DFT results

formula	system	functional	remark	ETS relative to the gas-phase reactant [eV]
the reaction Ru(CH2CHCHCH2)(PhEt)* → Ru(CH2CHCHCH)(PhEt)* + H* on Ru(10-15) precovered with 5.9 NH per nm²	1.69 nm² cell, PhEt: ethylbenzene	RPBE//rev-vdW-DF2	the layer rearranges into a higher form than its reference, and a lower one may exist; the search may have missed a lower arrangement of the layer	1.03
surface reaction MoF₅_ads → MoF₄_ads + F_ads on Mo(110) with 3.6 × 10¹⁴ cm⁻² of preadsorbed C₂H₅	1.12 nm² cell	r2SCAN+rVV10//rev-vdW-DF2	the same calculation in rev-vdW-DF2 missed its lab check on clean surfaces' barriers	-4.56
Ir(acac)(CO)₂* → Ir(acac)(CO)* + CO* on Ir(111) (Al precoverage 11.2 nm⁻²)	1.61 nm² cell, acac: acetylacetonate	rev-vdW-DF2	this method missed its lab check on clean surfaces' barriers; the surface itself rearranges; the search may have missed a lower arrangement of the layer; a lower path, on which other bonds change too, may exist; DFT didn't follow the whole path	-3.22